{"formula": "RuSi", "sg": "Pm-3m", "case": "dissolved Na, rich limits set by the pure elements or spontaneous vacancies, ignoring other compounds", "xc": "optB86b-vdW on r2SCAN geometries", "remark": "the same calculation in r2SCAN missed its lab check; may not be converged with the cell's size; this route is in doubt", "equilibrium activation energy of diffusion by Si vacancies, from its most stable site (Ru-rich) [eV]": 2.50, "equilibrium activation energy of diffusion by Si vacancies, from its most stable site (Si-rich) [eV]": 3.10}
{"formula": "fluorinated anatase TiO2(101), with 5.2 terminal F and 5.2 bridging F per nm²", "case": "surface Ti atom (bonded to 4 O and F, and to I of the adsorbate; 1.7 Å below the adsorbate-free surface's top heavy atom) beside reacted SiH2I2 (split into FH2ISi (with F from the slab, with no bond to the surface) and I (on Ti)), coverage 0.86 per nm²", "xc": "PBEsol ΔSCF on r2SCAN+rVV10 geometries", "remark": "its lab check passed, but had no case like this; its calibration, in a metal, may not carry over; other products may be lower; less sure, as electrons probably drifted into a level that the hole pulls down; less sure for a transition metal in a compound", "core-level Ti 2p3/2 binding energy (from the vacuum level of the adsorbate-free surface, calibrated to one measured line) [eV]": 464.37}